Calculated properties

rock-salt SrSe (Fm-3m) by LDA → mean electron effective mass 0.36 m_e
cubic cesium hexabromostannate (Fm-3m) by PBE → mean electron effective mass 0.46 m_e
orthorhombic RbPbI2Br (Pmmm), P = 6 GPa by r²SCAN → mean electron effective mass 0.29 m_e
ScSbSe3, two-dimensional (2D) nanosheet by LDA → mean electron effective mass 0.20 m_e
Ga5AlAs5P (P3m1) by PBEsol → mean electron effective mass 0.09 m_e
rhombohedral lithium bismuth titanium oxide LiBiTi2O6 (R3) by PBEsol → mean electron effective mass 1.58 m_e
AuAlSe2 (P63/mmc) by mBJ → mean electron effective mass 0.19 m_e
monoclinic gallium aluminum sulfide GaAl3S6 (Cm) by r²SCAN → mean electron effective mass 0.48 m_e
SrPbTi2O6 (P4/mmm) by SCAN (remark: doubtful) → mean electron effective mass 0.66 m_e
monoclinic magnesium mercury tungsten oxide MgHgW2O8 (P2) by PBE (remark: doubtful) → mean electron effective mass 1.77 m_e
monoclinic rubidium potassium gold sulfide RbKAu6S4 (Cm) by PBE → mean electron effective mass 0.37 m_e
orthorhombic SnSi3O8 (Cmmm) by PBE → mean electron effective mass 0.34 m_e
orthorhombic LiGeNO (Pca21) by PBEsol → mean electron effective mass 0.39 m_e
trigonal indium gallium nitride InGaN2 (P3m1), (11-20) biaxial strain, ε = +3% by r²SCAN (remark: doubtful: the gap is so narrow that the bands may be inverted) → mean electron effective mass 0.06 m_e
orthorhombic In2VPO8 (Amm2), (001) biaxial strain, ε = +3.6% by r²SCAN → mean electron effective mass 0.63 m_e
orthorhombic Sn3SiO8 (Pmmm) by AM05 → mean electron effective mass 0.19 m_e
In3GaAl3P7 (R3m) by PBE+D3 → mean electron effective mass 0.15 m_e
GeS, sheet, on the lattice of SnS by r²SCAN (remark: doubtful: it relaxed to a cell whose proportions differ from the given one's by over 8%) → mean electron effective mass 0.31 m_e
monoclinic Hf2ZrGeO8 (Cm) by PBEsol+U (remark: doubtful) → mean electron effective mass 1.05 m_e
wurtzite SiGe by PBEsol → mean electron effective mass 0.27 m_e
rhombohedral SnSi7C8 (R3m), (0001) biaxial strain, ε = +3% by PBE → mean electron effective mass 0.42 m_e
rhombohedral ZnGeTi2O6 (R3), (0001) biaxial strain, ε = -1% by PBE → mean electron effective mass 1.73 m_e
rhombohedral magnesium cadmium zinc telluride Mg2Cd2Zn3Te7 (R3m) by PBE → mean electron effective mass 0.09 m_e
rhombohedral lead mercury selenide Pb3HgSe4 (R3m) by PBEsol → mean electron effective mass 0.13 m_e